Simulation summary

We ran HSE06 on a (101̄1) slab of Li₂CaAg₂P₂ (#166) (10.9 Å thick) (remark: doubtful: it includes the strain energy of another functional's geometry) and found that its surface energy is 0.9 J m-2. When a two-dimensional structure of HfZr₂S₆ is calculated with HSE06, the calculated max. energy gap near E_F is 2.095 eV and the calculated energy separation between the highest filled and lowest empty states is 2.095 eV.